DFT results

LDA gives Pd substituting for Nb (3-fold site) in Ba5Nb4O15 [P-3m1] (1 in 4) a M_tot per cell of 1 μ_B and a maximum local spin moment of 0.248 μ_B. rVV10 gives a sheet of ordered WS₁.₅Se₀.₅ [Pc, no. 7] (2 layers) (remark: doubtful) an ionisation energy of 4.85 eV.